{"compound": "α-cristobalite SiO₂(101) surface with 4.9 single silanol groups per nm²", "system": "Hf atom (in C7H13HfN2; bonded to 2 N and 5 C, and to O of the surface) of the adsorbed product of the step O-Hf(C5H5)(NMe2)2* + NH3 → O-Hf(C5H5)(NH2)(NMe2)* + HNMe2 (earlier: HfCp(NMe2)3 binds at O-H and loses NMe2 as HNMe2), surface coverage 0.61 nm⁻²", "method": "HSE06 ΔSCF on r²SCAN+rVV10 geometries", "remark": "its lab check passed, but had no case like this; its calibration, in a metal, may not carry over; the product may have lower forms; less sure for a transition metal in a compound", "E_B(Hf 4f7/2) (adsorbate-free surface E_vac = 0, calibrated to one experimental line) [eV]": 21.66}
{"compound": "beta-Si₃N₄", "space_group": "P6₃/m", "system": "Si-on-N antisite next to a H interstitial (Si_N–Hᵢ), charge -1, spin 1/2, on the N site with 3 Si at a mean 1.74 Å, about C1 symmetry, nucleus: N with 3 Si at 1.72 to 1.77 Å, 3.63 Å from the atom with the most spin", "method": "HSE06", "remark": "this charge is never the stable one", "p-projected spin magnetization within the atom's PAW sphere [electrons]": 0.016}
{"compound": "Mo(110) clean surface", "system": "reaction Co(C5H5)(CO)* → Co(C5H5)* + CO* (further dissociation; following CoCp(CO)2 → Co(C5H5)(CO)* + CO*; the grafted Co is bonded to three Mo of the surface), surface cell area 1.12 nm²", "method": "r²SCAN+rVV10", "remark": "not checked against measurements", "activation energy E_a [eV]": 0.30, "energy barrier of the reverse step [eV]": 0.05}
{"compound": "the aqueous cleavage of the Si-O bond of Si(OH)3-OSi(OH)3 (a cluster model of SiO2) by OH⁻", "system": "6 further explicit waters, etchant at 1 mol/L, associative path", "method": "LC-ωPBE-D3(BJ)/SMD//B3LYP-D4", "remark": "this method missed its lab check; in ωB97M-V/SMD it lies below a neighboring minimum, so is no barrier from that side", "Gibbs free energy of TS2 (2 H transfers) relative to the separated reactants at 25 °C [kJ mol⁻¹]": 17.1}